We ran MACE-MPA-0 (machine-learned potential) on Mn incorporated on the Ti sublattice in ordered Zr0.5Ti0.5N (space group P4/mmm) (substitution level 1/8) and found that its substitutional energy is 2.83 eV.
We ran MACE-MPA-0+D3(BJ) (machine-learned potential) on Bi incorporated on the Sn sublattice (site 1 of 2) in ordered KSn0.5Ge0.5Sb (space group P3m1) (substitution level 1/8) and found that its substitutional energy is 0.60 eV.
When Y incorporated on the La sublattice (site 2 of 2) in cubic lanthanum sesquioxide (substitution level 1/16) is calculated with PBE (remark: doubtful: it includes the strain energy of another functional's geometry), the substitutional energy is -0.21 eV.
When Zr incorporated on the Al sublattice (site 1 of 3) in ordered In0.5Al1.5O3 (space group R3) (substitution level 1/12) is calculated with MACE-MPA-0+D3(BJ) (machine-learned potential), the substitutional energy is 0.20 eV.
We ran MACE-MPA-0+D3(BJ) (machine-learned potential) on In substituting for Al (site 1 of 2) in Sc3GaAl2N6 (space group P1) (1 in 4) and found that its substitutional energy is 2.98 eV.
We ran PET-OMat-S (machine-learned potential) on Ni substituting for Si in Hf2Zr2Si4Se3S (space group Cm) (1 in 16) and found that its substitutional energy is 0.59 eV.
When Se incorporated on the N sublattice in ordered Sc0.5Al0.5N (space group R-3m) (substitution level 1/14) is calculated with MACE-MPA-0 (machine-learned potential), the substitutional energy is 3.54 eV.
When N incorporated on the Se sublattice (site 1 of 3) in TaMoSe3Te (space group P3m1) (substitution level 1/12) is calculated with r2SCAN+rVV10 (remark: doubtful: it includes the strain energy of another functional's geometry), the substitutional energy is -0.09 eV.
When S incorporated on the Br sublattice in RbSn2AsBr2 (space group P-6m2) (substitution level 1/8) is calculated with PBEsol (remark: doubtful), the substitutional energy is 0.94 eV.
When O incorporated on the N sublattice (next to 1 P) in TiPN3 (space group Amm2) (substitution level 1/18) is calculated with RPBE (remark: doubtful: it includes the strain energy of another functional's geometry), the substitutional energy is -2.51 eV.
We ran SevenNet-0 (machine-learned potential) on S incorporated on the N sublattice (next to 6 Zr) in Hf2Zr2CN3 (space group R3m) (substitution level 1/12) and found that its substitutional energy is 1.61 eV.
We ran PBE on Sb incorporated on the Ge sublattice (next to 1 C) in Ge2SiC (space group P3m1) (substitution level 1/18) and found that its substitutional energy is 1.45 eV.